First-principles data

The etch step *Hf + *NH2 + HCl(g) → *Hf-Cl + NH3(g) (HCl turning NH2 into NH3) on aminated (001) surface of monoclinic HfO2, with 3.8 bridging NH2 and 3.8 bridging OH per nm² (1.06 nm² surface cell) was studied in r2SCAN+rVV10 (remark: not checked against measurements; a better way to the gas may need less; no saddle was found; the barrier from the intact adsorbed state is unknown; the surface is metastable, as it has a lower form), where its overall barrier height with desorption, max(E_j − E_i) for state j after state i equals 1.24 eV. gaseous Si(vinyl) (name: vinylsilicon) was studied in PBE0-D3(BJ)//ωB97X-D3(BJ) (remark: not checked against measurements), where its first vertical ionization energy equals 7.12 eV, its adiabatic ionisation potential (AIP) equals 6.86 eV, its vertical electron affinity (VEA) equals 1.14 eV, its AEA equals 1.18 eV and its anion VDE equals 1.21 eV. Within r2SCAN-D4//ωB97X-D3(BJ), the reactant complex of the gas-phase ligand exchange MoBr4 + Si2H6 → MoHBr3 + SiH3SiH2Br (triplet) (remark: not checked against measurements) is found to have an enthalpy relative to the separated reactants at 298 K of -3.0 kJ mol⁻¹. Within RPBE//rev-vdW-DF2, the reaction Mo(cyclo[C(CHCH3)CHCHCHCH])(EtCp)* → Mo(EtCp)* + cyclo[C(CHCH3)CHCHCHCH]* on Mo(110) is found to have a barrier height from the adsorbed reactant to the transition state of 0.49 eV. Within PBE0-D3(BJ)//ωB97X-D3(BJ), the gas-phase dissociative ionization e⁻ + SiBr(OMe) → Si(OMe)⁺ + Br + 2 e⁻ (remark: not checked against measurements) is found to have a reaction threshold energy from thermochemistry at 0 K of 10.29 eV. A surface O atom (bonded to 3 Zn, and to Zn of the adsorbate; level with the adsorbate-free surface's top heavy atom) beside the adsorbed product of the step O-ZnEt* + O3 → O-Zn(CH2CH2-OOOH)* (earlier: ZnEt2 binds at O-H and loses Et as C2H6) on hydroxylated wurtzite ZnO(0001), with 5.6 bridging OH per nm² (coverage 0.92 per nm²) was studied in HSE06 ΔSCF on r2SCAN+rVV10 geometries (remark: its lab check passed, but had no case like this; the slab has an unscreened polarization field; the slab's own field lowers the top's lines by roughly 0.2 eV against the substrate's; the product may have lower forms), where its binding energy E_b of the oxygen 1s level with respect to the vacuum level of the surface without adsorbates (calibrated to one measured line) equals 532.50 eV and its O 1s CLS relative to the substrate component equals -0.61 eV. Cl_{i} in hexagonal VSi2 [No. 180] was studied in GGA-PBEsol (remark: not checked against measurements), where its E_f − E_f,min for Cl sites, V-rich limit bounded by zero native defect formation energy equals 5.01 eV, its E_f − E_f,min for Cl sites, Si-rich limit bounded by zero native defect formation energy equals 4.35 eV and its formation energy relative to the most stable Cl site, at the midpoint of the chemical potential range equals 4.13 eV. An O atom (bonded to 2 Ga and 1 Zn; 3.65 Å from the defect) (the lower in coupling of 2 such) at interstitial H (charge -1; as H on metal; nearest metals Ga at 1.6 Å, Ga at 2.4 Å, Zn at 2.4 Å, Ga at 2.8 Å and Zn at 2.9 Å) in non-crystalline In–Ga–Zn oxide with [In]:[Ga]:[Zn] = 1:3:2 was studied in HSE06 on r2SCAN geometries (remark: such values missed their lab check; a learned potential made the glass; usually not the lowest form at this charge; includes a lasting rearrangement of the glass), where its nuclear quadrupole coupling constant C_Q of ¹⁷O equals 4.69 MHz. the polar dissociation of an isolated YOBr molecule to YO⁺ and Br⁻ by electron impact was studied in r2SCAN-D4//ωB97X-D3(BJ) (remark: not checked against measurements), where its reaction threshold energy from thermochemistry at 0 K equals 6.91 eV. Within harmonic transition-state theory on r2SCAN+rVV10//rev-vdW-DF2, the reaction Cu(hfac)2* → Cu(hfac)* + hfac* on Al-terminated θ-CuAl2(001) precovered with 2.7 CH3 per nm² (1.83 nm² cell, hfac: hexafluoroacetylacetonate) (remark: the same calculation in rev-vdW-DF2 missed its lab check on clean surfaces' barriers; the saddle has no imaginary mode on a rigid slab; the surface itself rearranges; may be too fast, as any rise to the separated fragments isn't counted) is found to have a base-10 logarithm of the reaction probability per incident gas molecule at 300 °C, if not blocked by the layer of 0.0. Within transition-state theory on optB88-vdW//r2SCAN+rVV10, the reaction [C4H9S]* + MoO2Cl2 → Cl* + [C4H9S]MoO2Cl* at a full inhibitor layer of butanethiol (bound by BuSH → C4H9S* + ½ H2; 5.7 per nm²), less one molecule per cell, on Ru (0001), bare (1.57 nm² periodic slab, gas held at 10 Pa) (remark: not checked against measurements; from a constrained structure, not a true saddle; the adsorbed precursor is ionized, so this holds only at about one per cell; the top may be a constrained point on the way into the layer; with estimated vibrations) is found to have a base-10 logarithm of the unimolecular rate constant from the adsorbed state in s⁻¹ at 400 °C of 4.4. The removal of one surface atom as AlI(g) on Al(110) slab, initially bare, with I surface coverage of 13.3 atoms per square nanometre (0.90 nm² surface cell) was studied in rev-vdW-DF2//r2SCAN+rVV10 (remark: not checked against measurements; a rebuilt layer, which a real surface needn't reach; an upper bound), where its ΔE_removal at the most favorable site found, with any ligands drawn from the surface equals 0.93 eV.